When RbLi₂MnCl₆ in P1 is calculated with HSE06 hybrid DFT, the calculated min. direct gap is 2.06 eV. We ran HSE06 hybrid DFT on C₁₂H₁₃CdNO₆S₂ in P2₁ and found that its calculated min. direct gap is 4.96 eV and its calculated Eg^SOC is 4.96 eV. When GaPoBr in Pnnm is calculated with r2SCAN+rVV10, the calculated min. direct gap is 1.69 eV and the calculated Eg^SOC is 1.11 eV. We ran GW (G₀W₀@r2SCAN) on Y₄N₂S₃ in C2/m and found that its calculated min. direct gap is 2.75 eV, its renormalisation factor Z at the valence-band maximum is 0.76, its Z_CBM is 0.80, its calculated Eg^SOC is 2.69 eV and its calculated smallest same-k valence-to-conduction gap with SOC is 2.75 eV. We ran HSE06 hybrid DFT on LaUCd₂Sb₂O₂ in P4mm and found that its calculated min. direct gap is 0.68 eV. We ran HSE06 hybrid DFT on Cu₂VO₄(OH) in P2₁2₁2₁ and found that its calculated min. direct gap is 3.33 eV. We ran HSE06 hybrid DFT on YBr₃ in R3̄ and found that its calculated min. direct gap is 5.22 eV, its calculated Eg^SOC is 4.83 eV and its calculated smallest same-k valence-to-conduction gap with SOC is 5.14 eV. We ran r2SCAN+U on AgCo₃(HPO₄)₂(PO₄) in C2/c and found that its calculated min. direct gap is 3.19 eV. When Cs2NaPmCl6 in Fm-3m is calculated with HSE06 hybrid DFT (remark: 4f levels left out), the calculated min. direct gap is 6.35 eV. We ran HSE06 hybrid DFT on LaGa₂Br₅ in C2/c and found that its calculated min. direct gap is 3.15 eV and its calculated Eg^SOC is 3.12 eV. We ran HSE06 hybrid DFT on Ag₃Sn₂Ge₃P₆ in I4̄3m and found that its calculated min. direct gap is 0.53 eV, its calculated Eg^SOC is 0.49 eV and its calculated smallest same-k valence-to-conduction gap with SOC is 0.52 eV. When ordered Na₀.₅Li₀.₅Br in I4̄2d is calculated with HSE06 hybrid DFT, the calculated min. direct gap is 5.64 eV, the calculated Eg^SOC is 5.48 eV and the calculated smallest same-k valence-to-conduction gap with SOC is 5.48 eV. We ran r2SCAN+rVV10 on NaCmI4 in P-1 and found that its calculated min. direct gap is 2.50 eV. When Na2LiVCl6 in R3 is calculated with HSE06 hybrid DFT, the calculated min. direct gap is 3.11 eV. When NaBiMgBr6 in P-31c is calculated with HSE06 hybrid DFT, the calculated min. direct gap is 4.45 eV, the calculated Eg^SOC is 3.29 eV and the calculated smallest same-k valence-to-conduction gap with SOC is 3.33 eV. When GaSiS3 in P-31m is calculated with r2SCAN+rVV10, the calculated min. direct gap is 2.06 eV. We ran HSE06 hybrid DFT on RbLi₂PuBr₆ in R3 and found that its calculated min. direct gap is 3.45 eV. We ran r2SCAN meta-GGA on Cu₃O₂(PO₄) in Cmc2₁ and found that its calculated min. direct gap is 1.01 eV. When Sr2MgRuO6 in R-3 is calculated with HSE06 hybrid DFT, the calculated min. direct gap is 1.16 eV. We ran r2SCAN+rVV10 on C10H12O3N2 in P1 and found that its calculated min. direct gap is 5.00 eV. When Cs2PbNiCl6 in Fm-3m is calculated with HSE06 hybrid DFT, the calculated min. direct gap is 3.48 eV and the calculated Eg^SOC is 3.24 eV. When PuBr2F in P63/mmc is calculated with HSE06 hybrid DFT, the calculated min. direct gap is 3.25 eV. We ran HSE06 hybrid DFT on CeNbO₄Cl in C2/m and found that its calculated min. direct gap is 2.78 eV, its calculated Eg^SOC is 2.64 eV and its calculated smallest same-k valence-to-conduction gap with SOC is 2.70 eV. When MgCuAs in P4/nmm is calculated with HSE06 hybrid DFT, the calculated min. direct gap is 0.41 eV, the calculated Eg^SOC is 0.15 eV and the calculated smallest same-k valence-to-conduction gap with SOC is 0.33 eV.